Simulation summary

[AM05] tetragonal Ca2Mn2N (P4/mmm, No. 123) (remark: doubtful: it includes the strain energy of another functional's geometry): ΔH_f = -0.08 eV atom⁻¹